Simulation summary

compound, case, theory, remark, result
the reaction HCOOH* → HCOO* + H* on Mo(110) precovered with 2.7 CH2CHCH2 per nm², 1.12 nm² cell, rev-vdW-DF2, further bonds break past the saddle, "imaginary frequency of the transition state (magnitude, rigid slab) 1304 cm-1; net atomic Bader charges summed over the adsorbate in the transition state -1.31 e; ΔE_ZPE‡ for the forward reaction -0.18 eV"
the gas-phase reaction Mo(thd)3 + NH3 → Mo(NH2)(thd)2 + Hthd, "thd: 2,2,6,6-tetramethyl-3,5-heptanedionato", ωB97M-V, -, "absolute wavenumber of the transition state's imaginary normal mode 546 cm-1; interatomic distance between nitrogen and hydrogen in the transition state, for the bond that breaks 1.488 angstrom; interatomic distance between molybdenum and oxygen in the transition state, for the bond that breaks 2.177 angstrom; RTS(O-H) for bond formation 1.066 angstrom; RTS(Mo-N) for bond formation 2.121 angstrom"
gas-phase reaction As(iPr)3 → AsH(iPr)2 + propene, -, PBE0-D3(BJ), -, "absolute wavenumber of the transition state's imaginary normal mode 826 cm-1; interatomic distance between carbon and hydrogen in the transition state, for the bond that breaks 1.314 angstrom; interatomic distance between arsenic and carbon in the transition state, for the bond that breaks 2.756 angstrom; RTS(As-H) for bond formation 1.842 angstrom"
reaction Cu(CF3C(O)CC(CF3)O)(cod)* → Cu(cod)* + CF3C(O)CC(CF3)O* on Al-terminated θ-CuAl2(001), "cod: 1,5-cyclooctadiene", rev-vdW-DF2, -, "imaginary frequency of the transition state (magnitude, rigid slab) 30 cm-1; net atomic Bader charges summed over the adsorbate in the transition state -5.74 e; ΔE_ZPE‡ for the forward reaction 0.00 eV"